Computed values

Cu2Mn4Ta4O15 in R-3c was studied in r²SCAN+U, where its calculated E_g equals 1.19 eV.
Sr2ScInO4F2 in P21/c was studied in r²SCAN, where its calculated E_g equals 3.77 eV.
SiS2 in Pn-3m, #224 was studied in HSE06, where its calculated E_g equals 4.05 eV.
V2O5 in Pnma, #62 was studied in HSE06+D3, where its calculated E_g equals 2.96 eV. Experiment gives V2O5 (Pmmn) a band gap of 2.2 eV.
Within r²SCAN+U, Sr7CrTa4V4O24 in P2/c is found to have a calculated E_g of 1.02 eV.
CsKAgSeCl in Cmc21, #36 was studied in DD-RSH-CAM with spin-orbit coupling, where its calculated E_g equals 2.47 eV.
Within GW (G0W0 from r²SCAN), ZnSeO3 in Pnma, #62 (start: r²SCAN) is found to have a calculated E_g of 5.89 eV.
USc6C6 in R-3, #148 was studied in r²SCANh, where its calculated E_g equals 0.81 eV.
Mg15Te4Se11 in P3m1, #156 was studied in r²SCAN, where its calculated E_g equals 1.87 eV.
Within HSE06, β-CrAsO4 is found to have a calculated E_g of 4.25 eV.
Within HSE06, Lu4Hf3S12 in C2/m, #12 is found to have a calculated E_g of 2.32 eV.
Within PBEsol, Ba4Bi3 in I-43d, #220 is found to have a calculated E_g of 0.00 eV.